Calculated properties

crystal; symmetry; system; functional; remark; result
CoNiCu3; -; film with its surfaces parallel to the (11-20) planes, around 7 angstroms thick, outermost cobalt swapped out for iridium; HSE06; -; net moment 0.52 μB/atom
zinc-blende AlSb; -; selenium dopant on an aluminum site (Se_Al), 1/27 substitution; r2SCAN; doubtful; substitution energy 2.37 eV
Sc8Te3S5Se2; P1, no. 1; -; PBEsol; -; "density of states within about 0.4 eV of the Fermi level 0.437 states/eV per atom; energy of mixing from Sc4Te4Se and Sc4S4Se in the C2/m structure 32.99 meV/atom"
NbIrNiZn; I-4m2; -; HSE06; doubtful: the average over energy may be far from the value at the Fermi level itself, and can even change the other way; density of states within about 0.4 eV of the Fermi level 0.279 states/eV per atom
Ru3CoNi2Al6; I4/mmm, no. 139; neutral nickel vacancy defect (Vac_Ni), 24-atom supercell, referenced to the pure elements; r2SCAN-L; doubtful: it includes the strain energy of another functional's geometry; defect formation energy 1.70 eV
Rb2ZrBr6; Fm-3m, no. 225; (111) facet, t_film = 6.1 Å; SevenNet-0 (machine-learned potential); -; surface energy 0.02 J/m2
SrRhNiGa2; I-4m2; neutral C interstitial, 25-atom cell, from the pure elements; r2SCAN; -; defect formation energy 2.00 eV
K2LaO6At; Fm-3m, no. 225; iodine dopant on an astatine site (I_At), 1/4 substitution; PBEsol; -; "computed widest gap near the Fermi level 1.716 eV; computed gap between filled and empty levels 0.628 eV"
Ti5V8; R-3m, no. 166; neutral oxygen interstitial (O_i), 52-atom cell, Ti-rich growth conditions; LDA; doubtful: it includes the strain energy of another functional's geometry; defect formation energy -5.79 eV
Fe3GaAl2; P4/mmm; (101) surface, 10.8 Å film; PBEsol+DMFT; -; computed band gap 0.00 eV
Al2Se5; C2/m, no. 12; neutral selenium interstitial (Se_i), calculated in a cell of 35 atoms; sX-LDA; -; "computed widest gap near the Fermi level 1.037 eV; computed gap between filled and empty levels 1.037 eV"
Co5Se8; I-4m2, no. 119; neutral oxygen interstitial (O_i), calculated in a cell of 26 atoms; r2SCAN; -; density of states within about 0.4 eV of the Fermi level 0.586 states/eV per atom
Cd3Hg4ZnS8; Pm, no. 6; neutral copper interstitial (Cu_i), calculated in a cell of 32 atoms; PBEsol; -; "computed widest gap near the Fermi level 0.286 eV; computed gap between filled and empty levels 0.000 eV"
WRu12; Im-3, no. 204; (001) facet, t_film = 3.6 Å; PET-OMat-S (machine-learned potential); -; surface energy 2.61 J/m2
CaAgZnSi2; I-4m2, no. 119; neutral silicon antisite on the zinc site (Si_Zn), 25-atom supercell, referenced to the pure elements; PBEsol; -; defect formation energy 0.94 eV
CdAt2; R-3m, no. 166; -; rVV10; -; lowest optical phonon at the zone centre (negative if imaginary) 15.63 cm⁻¹